Relaxed structures from a DFT study of B on Si's site next to P on Si's site in SiO2 (P3221)

They can include metastable forms and reference structures, such as a clean host or a free molecule. Learned potentials proposed many of the starting structures, and made any amorphous part.

A periodic cell (BO96PSi46, charge -2), relaxed in HSE06:
144
Lattice="-12.2981 4.2602 0 -2.4596 -12.7805 0 7.3788 4.2602 10.8321" pbc="T T T"
Si -6.06 -1.968 0.01
Si -1.137 -2.016 0.007
Si -8.542 2.258 0.002
Si -6.04 -10.498 0.104
O -10.572 -6.362 0.24
Si -8.758 -6.358 0.152
P -13.58 -6.339 0.267
O -7.068 -6.193 0.466
O -2.17 -6.01 0.593
O -4.604 -1.728 0.643
O -11.978 2.485 0.644
O -9.531 -1.714 0.691
O -7.112 2.52 0.684
O -4.696 -10.15 0.85
O -2.571 -11.166 0.932
O -12.011 -2.474 1.124
O -9.536 1.676 1.133
O -4.62 -6.707 1.195
O -7.061 -2.455 1.177
O -2.15 -2.475 1.171
O -4.677 1.708 1.154
Si -6.148 -6.514 1.724
B -3.742 -10.773 1.752
O -8.96 -6.824 1.804
Si -10.588 -6.642 1.82
Si -1.179 -6.519 1.76
Si -8.521 -2.257 1.82
Si -3.604 -2.22 1.812
Si -10.967 1.99 1.794
Si -6.088 2.019 1.827
O -1.781 0.758 2.327
O -11.394 -7.922 2.419
O -1.708 -7.88 2.401
O -9.044 -3.641 2.435
O -4.131 -3.604 2.436
O 0.786 -3.631 2.454
O -6.644 0.655 2.489
O -6.506 -7.851 2.565
O -3.42 -9.842 2.833
O -10.948 -5.408 2.844
O -6.107 -5.296 2.815
O -1.103 -5.388 2.912
O 1.472 -1.141 2.93
O -8.455 -1.167 3.005
O -3.529 -1.105 2.96
O -5.971 3.139 2.977
Si -2.625 -8.655 3.491
Si -10.011 -4.306 3.544
Si -5.092 -4.288 3.537
Si -2.572 0.087 3.515
Si -7.497 -8.504 3.641
Si -0.169 -4.267 3.583
Si -7.537 -0.014 3.644
Si -9.878 4.253 3.574
O -3.57 -7.561 4.248
O -10.935 -3.159 4.211
O -1.101 -3.133 4.231
O -5.949 -3.146 4.288
O -8.505 1.075 4.321
O -3.553 1.105 4.295
O 1.484 1.103 4.252
O -8.451 -7.468 4.423
O -4.158 -5.031 4.622
O -1.618 -9.173 4.662
O -9.093 -4.933 4.716
O 0.762 -4.917 4.729
O -1.617 -0.597 4.652
O -6.581 -0.643 4.777
O -8.985 3.597 4.756
O -4.127 3.605 4.799
Si -3.641 -6.379 5.336
Si 1.286 -6.299 5.365
Si -6.071 -2.022 5.432
Si -1.191 -1.975 5.355
Si -3.62 2.226 5.437
Si 1.343 2.26 5.36
Si -8.538 -6.249 5.455
Si -8.568 2.212 5.461
O -2.198 -6.086 6.007
O -9.565 -1.786 6.02
O 0.248 -1.771 6.044
O -7.09 -5.928 6.084
O -4.664 -1.735 6.137
O -7.128 2.389 6.149
O -2.175 2.474 6.101
O 2.776 2.532 6.055
O -4.652 -6.757 6.54
O 0.278 -6.775 6.525
O -7.118 -2.527 6.549
O -2.219 -2.481 6.492
O 0.319 1.794 6.519
O 2.674 -2.507 6.588
O -4.635 1.72 6.591
O -7.069 6.113 6.658
Si -1.171 -6.513 7.18
Si -6.074 -6.445 7.229
Si -8.565 -2.261 7.196
Si 1.225 -2.225 7.242
Si -1.116 2.003 7.217
Si -3.608 -2.209 7.262
Si -6.068 1.942 7.279
Si 3.75 2.067 7.25
O 3.209 -7.891 7.849
O -1.645 -7.897 7.854
O -1.563 0.632 7.903
O 3.252 0.679 7.888
O -4.155 4.962 7.878
O -4.144 -3.55 7.97
O 0.682 -3.539 7.978
O -6.538 0.586 8.006
O -1.09 -5.389 8.322
O 3.805 -5.378 8.323
O 1.339 -1.034 8.31
O -5.976 -5.323 8.377
O -3.434 -1.067 8.361
O -5.971 3.122 8.373
O -1.044 3.141 8.364
O 3.774 3.192 8.405
Si 2.298 0.031 9.019
Si -5.042 4.258 9.024
Si -0.12 4.281 9.016
Si 2.318 -8.498 9.051
Si -0.232 -4.258 9.114
Si -5.097 -4.175 9.117
Si -7.55 -0.065 9.095
Si -2.45 -0.027 9.095
O -1.048 5.434 9.644
O 3.808 -3.161 9.695
O -3.418 1.112 9.719
O 1.392 1.18 9.684
O -5.996 5.334 9.733
O 1.464 -7.361 9.767
O -1.268 -3.279 9.825
O -6.089 -3.093 9.781
O 3.226 -0.649 10.141
O -4.064 3.618 10.132
O 5.748 3.579 10.117
O -4.198 -4.896 10.241
O 0.747 -4.927 10.201
O -1.439 -0.628 10.174
O 0.792 3.668 10.195
O -6.702 -0.749 10.276
Si 3.732 -2.017 10.831
Si -3.575 2.251 10.831

A periodic cell (BO96PSi46), relaxed in HSE06:
144
Lattice="-12.2981 4.2602 0 -2.4596 -12.7805 0 7.3788 4.2602 10.8321" pbc="T T T"
Si -6.081 -10.516 0.006
Si -8.598 -6.259 0.006
Si -3.614 -6.282 0.007
B -13.503 -5.879 0.38
O -4.627 -10.293 0.647
O -9.534 -1.774 0.636
O -4.629 -1.742 0.636
O -7.108 2.547 0.629
O -7.168 -6.047 0.71
O -2.185 -6.009 0.696
O -12.173 -5.9 0.713
O -12.029 2.506 0.661
O -4.667 -6.757 1.131
O -9.698 -6.705 1.089
O -12 -2.484 1.148
O -2.179 -2.544 1.118
O -9.567 1.827 1.108
O -2.091 -10.858 1.153
O -7.078 -2.505 1.151
O -4.651 1.79 1.155
Si -3.565 -10.732 1.777
Si -6.101 -6.525 1.816
Si -1.144 -6.513 1.817
Si -11.124 -6.449 1.798
Si -8.532 -2.268 1.798
Si -3.612 -2.246 1.78
Si -11.007 2.021 1.804
Si -6.104 2.038 1.796
O -9.055 -3.642 2.449
O -4.144 -3.609 2.448
O -11.487 0.624 2.447
O -6.627 0.658 2.437
O -1.571 0.65 2.445
O -11.567 -7.853 2.455
O -6.582 -7.906 2.487
O -1.631 -7.905 2.46
O -3.561 -9.615 2.948
O -3.488 -1.1 2.904
O -10.952 -5.364 2.989
O -5.993 -5.399 2.967
O -1.051 -5.403 2.982
O -8.452 -1.146 2.954
O 1.381 -1.148 2.984
O -6.035 3.155 2.957
Si -7.538 -8.518 3.629
Si -2.592 -8.514 3.601
Si -0.121 -4.252 3.613
Si -9.986 -4.246 3.621
Si -5.068 -4.248 3.6
Si -7.529 0 3.603
Si -2.552 0.028 3.568
Si -9.985 4.258 3.626
O -3.499 -7.341 4.224
O -6.014 -3.12 4.243
O -1.07 -3.112 4.239
O -3.504 1.16 4.206
O -8.442 -7.364 4.287
O -10.874 -3.081 4.287
O -8.479 1.116 4.264
O 1.365 1.104 4.309
O -1.687 -9.159 4.769
O -9.044 -4.872 4.772
O -4.127 -4.855 4.764
O 0.803 -4.855 4.788
O -6.578 -0.623 4.752
O -1.684 -0.623 4.763
O -9.015 3.622 4.754
O -4.176 3.616 4.796
Si -8.532 -6.24 5.438
Si -3.589 -6.237 5.387
Si 1.319 -6.229 5.45
Si -6.105 -2.014 5.41
Si -1.177 -2.006 5.406
Si -8.545 2.233 5.426
Si -3.624 2.233 5.403
Si 1.293 2.252 5.434
O -7.085 -5.982 6.112
O -2.158 -5.987 6.071
O -4.665 -1.81 6.102
O 0.255 -1.751 6.086
O -7.102 2.403 6.114
O -2.179 2.505 6.057
O 2.747 2.506 6.072
O -9.558 -1.699 6.151
O -4.608 -6.774 6.518
O -7.125 -2.525 6.538
O -2.201 -2.535 6.542
O -4.625 1.687 6.545
O 0.289 -6.747 6.578
O 2.713 -2.501 6.56
O 0.285 1.776 6.598
O -7.085 6.043 6.589
Si -6.032 -6.523 7.198
Si -1.161 -6.51 7.227
Si -3.629 -2.282 7.231
Si 1.274 -2.257 7.227
Si -1.179 2.007 7.219
Si 3.754 2.009 7.229
Si -8.531 -2.255 7.268
Si -6.054 1.936 7.251
O -1.693 -7.897 7.849
O -1.708 0.624 7.844
O 3.218 -7.904 7.87
O -4.101 -3.718 7.884
O 0.751 -3.632 7.876
O 3.244 0.618 7.859
O -4.087 4.906 7.882
O -6.505 0.577 7.984
O -5.949 3.118 8.347
O -5.853 -5.405 8.378
O -1.093 -5.41 8.405
O -3.527 -1.182 8.392
O 1.368 -1.14 8.385
O -1.114 3.128 8.379
O 3.811 3.121 8.393
O 3.923 -5.444 8.455
Si 2.292 -8.52 9.035
Si -0.164 -4.259 9.044
P -5.072 -4.218 9.01
Si -2.617 -0.008 9.017
Si 2.32 -0.011 9.021
Si -5.039 4.258 9.015
Si -0.159 4.257 9.011
Si -7.438 -0.07 9.144
O -5.956 -3.191 9.542
O -5.976 5.402 9.648
O 1.357 -7.382 9.684
O 3.893 -3.169 9.719
O -1.113 -3.135 9.696
O -3.552 1.13 9.664
O 1.391 1.128 9.676
O -1.084 5.413 9.652
O -4.126 -4.856 10.077
O 0.788 -4.873 10.19
O 3.263 -0.651 10.159
O -1.65 -0.606 10.157
O -4.111 3.638 10.176
O 0.768 3.629 10.169
O 5.682 3.626 10.186
O -6.547 -0.652 10.339
Si 6.213 2.248 10.817
Si -3.61 2.252 10.822
Si 1.301 2.256 10.822
Si -1.165 6.54 10.793

A periodic cell (BO96PSi46), relaxed in HSE06:
144
Lattice="-12.2981 4.2602 0 -2.4596 -12.7805 0 7.3788 4.2602 10.8321" pbc="T T T"
Si -6.055 -10.532 0.008
Si -8.616 -6.279 0.011
Si -6.059 -2.01 0.002
O -4.6 -10.298 0.637
O -9.534 -1.737 0.633
O -11.988 2.468 0.632
O -12.09 -6.077 0.666
O -7.216 -6.06 0.748
O -2.192 -6.031 0.695
O -4.615 -1.746 0.654
O -7.072 2.513 0.662
O -2.09 -11.043 1.072
O -4.693 -6.767 1.096
O -7.081 -2.511 1.148
O -9.718 -6.733 1.16
O -11.995 -2.458 1.155
O -2.15 -2.51 1.153
O -9.519 1.743 1.154
O -4.613 1.749 1.16
Si -3.515 -10.787 1.737
P -11.131 -6.467 1.729
Si -6.103 -6.541 1.819
Si -1.146 -6.496 1.824
Si -8.535 -2.256 1.783
Si -3.597 -2.248 1.8
Si -10.969 2.015 1.79
Si -6.064 1.988 1.808
O -9.083 -3.647 2.401
O -4.129 -3.625 2.439
O -6.601 0.61 2.446
O -1.595 0.633 2.441
O -6.574 -7.924 2.487
O -1.618 -7.86 2.521
O -11.482 -7.769 2.475
O 0.819 -3.589 2.505
O -10.994 -5.373 2.822
O -3.472 -9.661 2.908
O -3.5 -1.117 2.941
O 1.436 -1.073 2.9
O -5.988 -5.407 2.956
O -1.068 -5.352 2.955
O -8.459 -1.165 2.965
O -5.986 3.096 2.981
Si -7.506 -8.557 3.64
Si -2.593 -8.524 3.615
Si -10.012 -4.262 3.554
Si -5.052 -4.264 3.593
Si -0.132 -4.239 3.631
Si -7.527 -0.018 3.608
Si -2.557 0.022 3.579
Si -9.959 4.282 3.627
O -10.942 -3.151 4.236
O -6.001 -3.136 4.234
O -3.508 1.151 4.224
O -8.444 -7.42 4.283
O -3.559 -7.415 4.28
O -1.079 -3.123 4.293
O -8.469 1.112 4.258
O 1.415 1.138 4.298
O -9.119 -4.961 4.682
O -4.107 -4.888 4.738
O -8.979 3.622 4.719
O -1.678 -9.151 4.791
O 0.8 -4.902 4.77
O -6.598 -0.643 4.765
O -1.668 -0.615 4.768
O -4.127 3.613 4.809
Si -8.539 -6.277 5.414
Si -3.624 -6.266 5.415
Si 1.304 -6.288 5.409
Si -6.082 -2.027 5.403
Si -1.182 -1.992 5.436
Si -8.53 2.228 5.42
Si -3.605 2.221 5.423
Si 1.311 2.268 5.45
O -7.108 -5.958 6.072
O -2.168 -6.036 6.063
O -9.541 -1.804 6.057
O -4.634 -1.782 6.05
O 0.268 -1.739 6.085
O -7.094 2.401 6.118
O -2.154 2.464 6.078
O 2.77 2.524 6.075
O -7.09 -2.549 6.544
O 2.711 -2.483 6.548
O 0.291 -6.779 6.561
O -4.648 -6.693 6.582
O -2.189 -2.488 6.593
O -4.615 1.697 6.564
O 0.315 1.76 6.607
O -7.083 6.024 6.578
Si -1.157 -6.531 7.217
Si -6.093 -6.433 7.245
Si -8.524 -2.285 7.222
Si -3.647 -2.243 7.238
Si 1.275 -2.249 7.231
Si -1.146 1.998 7.242
Si 3.767 2.005 7.234
Si -6.05 1.932 7.264
O 3.237 0.615 7.845
O -1.662 -7.914 7.863
O -9.06 -3.664 7.858
O -4.165 -3.587 7.941
O 0.744 -3.612 7.899
O -1.639 0.622 7.91
O -4.142 4.951 7.87
O -6.496 0.568 7.982
O -3.572 -1.082 8.349
O -1.08 -5.415 8.38
O 3.884 -5.427 8.366
O -6.028 -5.322 8.409
O 1.365 -1.136 8.391
O -5.954 3.114 8.359
O -1.089 3.134 8.384
O 3.84 3.104 8.408
Si 2.319 -8.527 9.037
Si -2.633 0.021 9.025
Si 2.335 -0.02 9.021
Si -5.06 4.281 9.01
Si -0.138 4.26 9.027
Si -0.165 -4.277 9.052
Si -5.114 -4.18 9.117
Si -7.428 -0.127 9.121
O 1.382 -7.385 9.672
O -1.137 -3.176 9.738
O 3.917 -3.225 9.73
O 1.417 1.113 9.699
O -3.543 1.177 9.668
O -6.024 5.393 9.662
O -1.052 5.414 9.67
O -6.013 -3.071 9.806
O 3.291 -0.687 10.128
O -4.14 -4.873 10.215
O 0.783 -4.893 10.198
O -1.741 -0.646 10.2
O 0.791 3.62 10.178
O 5.712 3.635 10.195
O -4.12 3.677 10.177
O -6.566 -0.811 10.275
B -6.211 -2.082 10.808
Si 3.772 -2.059 10.821
Si 6.229 2.25 10.825
Si -3.616 2.296 10.824
Si -1.143 6.529 10.829

A periodic cell (BO96PSi46), relaxed in HSE06:
144
Lattice="-12.2981 4.2602 0 -2.4596 -12.7805 0 7.3788 4.2602 10.8321" pbc="T T T"
Si -3.619 -6.261 0.005
Si -10.986 -1.973 0.011
Si -6.065 -1.996 0.013
Si -8.523 2.267 0.029
Si -5.985 -10.511 0.078
P -13.596 -6.329 0.076
O -4.612 -1.74 0.645
O -11.974 2.484 0.637
O -4.555 -10.262 0.735
O -12.188 -6.066 0.658
O -7.162 -6.043 0.708
O -2.18 -5.986 0.664
O -9.533 -1.741 0.657
O -7.074 2.525 0.669
O -2.26 -11 1.128
O -9.686 -6.743 1.056
O -4.661 -6.734 1.133
O -2.147 -2.489 1.145
O -12.014 -2.458 1.154
O -7.071 -2.5 1.17
O -9.528 1.749 1.177
O -4.603 1.788 1.188
B -3.747 -10.707 1.826
Si -11.08 -6.519 1.801
Si -6.095 -6.508 1.822
Si -1.171 -6.504 1.814
Si -8.527 -2.255 1.806
Si -3.585 -2.196 1.805
Si -10.991 1.982 1.812
Si -6.055 2.02 1.821
O -1.685 -7.899 2.411
O 0.772 -3.655 2.448
O -9.064 -3.637 2.434
O -1.64 0.803 2.365
O -11.567 -7.886 2.464
O -6.58 -7.877 2.507
O -4.111 -3.561 2.479
O -6.595 0.643 2.462
O -3.542 -9.712 2.823
O -10.983 -5.351 2.895
O -5.989 -5.355 2.94
O -3.465 -1.034 2.905
O -1.1 -5.401 2.987
O 1.383 -1.174 2.986
O -8.453 -1.143 2.969
O -6.004 3.141 2.981
Si -2.653 -8.596 3.513
Si -2.512 0.127 3.515
Si -7.531 -8.509 3.643
Si -0.169 -4.251 3.617
Si -10.023 -4.243 3.578
Si -5.037 -4.243 3.604
Si -7.525 0.002 3.611
Si -9.997 4.229 3.644
O -3.558 -7.448 4.226
O -10.94 -3.091 4.221
O -1.101 -3.102 4.246
O -3.492 1.186 4.244
O -8.48 -7.367 4.269
O -5.986 -3.135 4.285
O -8.475 1.118 4.273
O 1.373 1.079 4.325
O -1.698 -9.188 4.683
O -9.116 -4.888 4.741
O -4.094 -4.917 4.723
O -1.601 -0.564 4.677
O 0.762 -4.864 4.784
O -6.599 -0.626 4.771
O -9.009 3.619 4.761
O -4.173 3.654 4.827
Si -3.614 -6.313 5.37
Si 1.285 -6.253 5.402
Si -8.568 -6.242 5.419
Si -6.089 -2.003 5.421
Si -1.166 -1.946 5.371
Si -8.532 2.236 5.432
Si -3.606 2.269 5.42
Si 1.287 2.266 5.409
O -9.556 -1.755 6.047
O -2.177 -6.07 6.06
O -7.12 -5.97 6.07
O 0.282 -1.762 6.055
O -4.655 -1.738 6.088
O -7.082 2.432 6.1
O 2.741 2.546 6.053
O -2.168 2.554 6.085
O -4.653 -6.738 6.534
O -2.192 -2.416 6.535
O 0.294 -6.776 6.558
O -7.101 -2.506 6.573
O 2.742 -2.489 6.585
O -4.604 1.718 6.57
O 0.296 1.818 6.6
O -7.108 6.052 6.584
Si -6.089 -6.476 7.203
Si -1.154 -6.533 7.218
Si -8.56 -2.266 7.203
Si 1.281 -2.251 7.219
Si -3.624 -2.198 7.227
Si -6.042 1.968 7.24
Si 3.732 2.042 7.222
Si -1.16 2.052 7.233
O 3.208 0.653 7.846
O -1.66 -7.908 7.883
O 3.217 -7.896 7.853
O 0.794 -3.632 7.884
O -6.533 0.594 7.942
O -1.673 0.664 7.865
O -4.137 4.933 7.868
O -4.149 -3.545 7.95
O -1.055 -5.41 8.373
O 3.837 -5.41 8.369
O -5.993 -5.344 8.364
O -3.553 -1.079 8.381
O 1.347 -1.12 8.368
O -5.957 3.11 8.373
O 3.81 3.146 8.395
O -1.101 3.154 8.408
Si 2.314 -8.515 9.043
Si -0.111 -4.29 9.049
Si -7.525 -0.039 9.034
Si -2.593 0.036 9.023
Si 2.299 0.008 9.009
Si -5.048 4.269 9.019
Si -0.141 4.276 9.046
Si -5.063 -4.245 9.065
O 1.429 -7.376 9.74
O -1.071 -3.162 9.69
O 3.885 -3.176 9.734
O -3.531 1.149 9.703
O 1.383 1.136 9.695
O -6.002 5.376 9.681
O -1.06 5.438 9.678
O -6.058 -3.137 9.793
O 3.257 -0.652 10.125
O -1.651 -0.628 10.148
O 5.755 3.618 10.141
O -4.156 -4.867 10.232
O 0.838 -4.899 10.198
O -6.588 -0.758 10.19
O 0.776 3.64 10.207
O -4.095 3.661 10.169
Si -1.192 -2.017 10.813
Si 6.243 2.252 10.824

A periodic cell (BO96PSi46, charge -1, net moment 1 μB), relaxed in HSE06:
144
Lattice="-12.2981 4.2602 0 -2.4596 -12.7805 0 7.3788 4.2602 10.8321" pbc="T T T"
Si -3.568 -6.304 0.025
Si -10.944 -1.975 0.012
Si -6.038 -2.003 0.034
Si -1.128 -2.029 0.014
Si -8.53 2.256 0.011
Si -6.072 -10.506 0.095
P -13.595 -6.391 0.233
O -11.843 -6.112 0.407
O -7.026 -6.096 0.571
O -2.732 -11.121 0.684
O -2.128 -5.988 0.668
O -9.486 -1.749 0.654
O -4.58 -1.745 0.652
O -11.97 2.473 0.655
O -7.115 2.548 0.703
O -4.8 -10.098 0.929
O -9.533 1.697 1.141
O -4.718 1.652 1.103
O -9.46 -6.757 1.212
O -4.583 -6.76 1.19
O -7.035 -2.477 1.211
O -2.13 -2.512 1.177
O -11.959 -2.441 1.17
B -3.764 -10.754 1.703
Si -10.983 -6.512 1.712
Si -6.059 -6.535 1.785
Si -1.123 -6.506 1.821
Si -8.508 -2.272 1.823
Si -3.575 -2.227 1.822
Si -10.966 1.979 1.811
Si -6.1 1.982 1.821
O -1.735 0.76 2.302
O -11.492 -7.869 2.433
O -1.626 -7.889 2.433
O -9.028 -3.665 2.43
O -6.599 -7.873 2.489
O -4.112 -3.608 2.453
O -11.49 0.61 2.472
O -6.668 0.619 2.464
O -3.323 -9.857 2.763
O -10.968 -5.357 2.86
O -6.025 -5.359 2.888
O -1.062 -5.399 2.992
O -8.483 -1.181 3.009
O 1.458 -1.165 2.964
O -3.485 -1.102 2.958
O -5.955 3.083 2.991
Si -2.586 -8.67 3.481
Si -2.529 0.099 3.497
Si -7.505 -8.541 3.64
Si -10.001 -4.282 3.562
Si -5.037 -4.293 3.576
Si -0.13 -4.259 3.633
Si -7.549 -0.033 3.638
Si -9.909 4.242 3.605
O -3.567 -7.57 4.197
O -10.874 -3.109 4.24
O -8.466 -7.442 4.318
O -5.947 -3.179 4.295
O -1.065 -3.117 4.262
O -8.485 1.074 4.325
O -3.51 1.138 4.26
O 1.446 1.063 4.316
O -1.638 -9.199 4.695
O -4.092 -5.022 4.655
O -9.094 -4.944 4.72
O -1.581 -0.571 4.651
O -8.938 3.605 4.732
O 0.808 -4.882 4.79
O -6.584 -0.667 4.759
O -4.108 3.629 4.8
Si -3.614 -6.412 5.318
Si -8.546 -6.278 5.428
Si 1.335 -6.268 5.415
Si -6.062 -2.035 5.42
Si -1.154 -1.943 5.368
Si -8.515 2.228 5.449
Si -3.585 2.237 5.42
Si 1.336 2.243 5.402
O -2.166 -6.163 5.987
O -7.092 -5.988 6.059
O -9.527 -1.753 6.099
O -4.635 -1.745 6.084
O 0.285 -1.745 6.065
O -7.07 2.397 6.133
O -2.14 2.489 6.083
O 2.779 2.521 6.068
O -4.64 -6.79 6.511
O -2.182 -2.427 6.52
O 0.317 -6.783 6.554
O -7.077 -2.54 6.564
O 2.738 -2.461 6.595
O -4.588 1.723 6.58
O 0.335 1.785 6.583
O -7.074 6.05 6.621
Si -6.06 -6.476 7.202
Si -1.148 -6.549 7.174
Si -8.511 -2.277 7.241
Si -3.606 -2.199 7.233
Si 1.278 -2.238 7.231
Si -1.117 2.017 7.23
Si -6.021 1.941 7.272
Si 3.762 2.042 7.252
O -1.611 -7.914 7.888
O -9.041 -3.659 7.86
O 0.786 -3.616 7.899
O -1.597 0.644 7.911
O 3.244 0.659 7.897
O -4.126 4.942 7.88
O -4.13 -3.536 7.959
O -6.481 0.573 7.986
O -1.107 -5.374 8.279
O -5.951 -5.334 8.338
O -3.51 -1.053 8.348
O 3.923 -5.44 8.412
O 1.354 -1.104 8.374
O -5.93 3.102 8.388
O -1.058 3.149 8.378
O 3.816 3.171 8.401
Si -0.177 -4.281 9.016
Si -2.557 0.022 9.049
Si 2.326 -0.012 9.04
Si -5.023 4.262 9.032
Si -0.104 4.262 9.036
Si 2.345 -8.51 9.056
Si -5.069 -4.206 9.087
Si -7.42 -0.099 9.122
O 1.502 -7.34 9.744
O -1.134 -3.147 9.652
O 1.407 1.106 9.742
O -3.486 1.162 9.696
O -5.988 5.345 9.713
O -1.022 5.419 9.67
O 3.942 -3.223 9.769
O -6.052 -3.149 9.817
O 3.278 -0.705 10.138
O 5.743 3.573 10.15
O -4.147 -4.892 10.211
O 0.699 -4.928 10.193
O -1.64 -0.639 10.196
O 0.804 3.616 10.198
O -4.051 3.662 10.171
O -6.474 -0.759 10.264
Si -1.137 -2.035 10.823

A periodic cell (BO96PSi46, charge -2), relaxed in HSE06:
144
Lattice="-12.2981 4.2602 0 -2.4596 -12.7805 0 7.3788 4.2602 10.8321" pbc="T T T"
Si -8.623 -6.29 0.023
Si -6.086 -1.988 0.002
Si -5.936 -10.466 0.114
P -13.901 -6.483 0.3
O -2.23 -5.999 0.635
O -7.08 2.599 0.624
O -9.583 -1.822 0.664
O -4.646 -1.733 0.663
O -11.994 2.499 0.694
O -4.536 -10.195 0.791
O -12.35 -6.125 0.777
O -7.219 -6.061 0.773
O -4.709 -6.779 1.066
O -9.771 -6.707 1.062
O -12.074 -2.534 1.111
O -7.098 -2.525 1.135
O -2.17 -2.486 1.091
O -9.508 1.834 1.13
O -4.619 1.827 1.169
O -2.3 -10.475 1.718
Si -11.194 -6.513 1.801
Si -6.101 -6.538 1.826
Si -1.225 -6.534 1.78
Si -8.543 -2.292 1.8
Si -3.581 -2.188 1.793
Si -10.951 2.003 1.812
Si -6.083 2.058 1.775
B -3.743 -10.537 1.987
O -1.788 -7.863 2.446
O -11.421 0.581 2.416
O -6.634 0.672 2.398
O -1.672 0.905 2.429
O -6.591 -7.886 2.547
O -9.054 -3.668 2.454
O -4.072 -3.569 2.463
O -11.507 -7.901 2.562
O -11.002 -5.362 2.934
O -5.923 -5.385 2.934
O -1.075 -5.373 2.897
O -8.426 -1.163 2.945
O -3.435 -1.029 2.889
O -3.928 -9.537 3.037
O 1.424 -1.198 3.026
O -6.031 3.143 2.972
Si -2.756 -8.576 3.538
Si -0.13 -4.25 3.546
Si -2.513 0.152 3.528
Si -10.027 -4.272 3.591
Si -5.007 -4.24 3.59
Si -7.489 -0.015 3.58
Si -7.552 -8.53 3.665
Si -9.952 4.199 3.7
O -1.032 -3.052 4.119
O -10.91 -3.092 4.238
O -5.985 -3.123 4.196
O -8.502 -7.396 4.303
O -3.508 -7.34 4.273
O -8.458 1.056 4.288
O -3.545 1.119 4.32
O 1.409 1.011 4.43
O -1.756 -9.241 4.642
O -1.549 -0.537 4.642
O -9.099 -4.902 4.748
O -6.498 -0.626 4.695
O -4.091 -4.852 4.761
O 0.729 -4.88 4.758
O -8.968 3.553 4.81
O -4.226 3.605 4.854
Si -1.124 -1.94 5.293
Si -8.565 -6.253 5.438
Si -3.598 -6.239 5.421
Si 1.273 -6.248 5.408
Si -6.071 -2.029 5.38
Si 1.27 2.267 5.42
Si -8.515 2.157 5.464
Si -3.624 2.241 5.458
O 0.324 -1.777 5.994
O -7.113 -6.014 6.076
O -2.164 -5.994 6.114
O -4.658 -1.869 6.103
O -9.608 -1.695 6.094
O -2.181 2.551 6.101
O 2.715 2.603 6.074
O -7.072 2.304 6.15
O -7.199 -2.524 6.397
O -2.154 -2.435 6.4
O -4.642 -6.774 6.521
O 0.271 -6.789 6.547
O 2.735 -2.555 6.598
O -4.582 1.705 6.646
O 0.291 1.854 6.636
O -7.127 6.083 6.602
Si -6.063 -6.494 7.217
Si -1.153 -6.52 7.245
Si -3.572 -2.383 7.192
Si 1.272 -2.258 7.199
Si -8.552 -2.247 7.194
Si 3.714 2.091 7.234
Si -6.031 1.895 7.316
Si -1.174 2.065 7.256
O -3.754 -3.908 7.702
O 3.198 -7.885 7.818
O 3.203 0.693 7.85
O -1.675 -7.909 7.874
O 0.738 -3.603 7.892
O -1.66 0.672 7.883
O -4.122 4.894 7.856
O -6.443 0.538 8.066
O -5.911 -5.382 8.344
O -3.389 -1.236 8.318
O 1.34 -1.091 8.314
O -1.001 -5.456 8.442
O 3.879 -5.41 8.352
O -5.992 3.115 8.375
O -1.13 3.179 8.426
O 3.797 3.189 8.414
Si -4.955 -4.13 8.83
O -5.648 -2.752 8.914
Si 2.338 -8.481 9.043
Si -2.577 -0.051 8.994
Si 2.286 0.02 8.99
Si -5.03 4.237 9.009
Si -0.165 4.307 9.049
Si -0.106 -4.284 9.088
Si -7.474 -0.115 9.143
O 3.862 -3.157 9.636
O -1.082 -3.189 9.748
O -3.55 1.041 9.68
O 1.375 1.156 9.674
O -5.941 5.365 9.694
O -1.053 5.493 9.662
O 1.486 -7.341 9.777
O 3.214 -0.659 10.114
O -1.61 -0.633 10.148
O -4.088 3.57 10.134
O 5.778 3.608 10.109
O 0.888 -4.858 10.213
O -4.184 -4.771 10.156
O 0.752 3.652 10.207
O -6.756 -0.733 10.428
Si 3.726 -2.04 10.779
Si -3.642 2.182 10.815
Si 6.266 2.26 10.814
Si -1.163 6.655 10.788
